Simulation summary

[HSE06] Mg2HgZnTe3Se [Pm, #6] (remark: doubtful: it includes the strain energy of another functional's geometry): energy of mixing from Mg2HgZnTe4 and Mg2HgZnSe4 in the Pmm2 structure = 10.03 meV/atom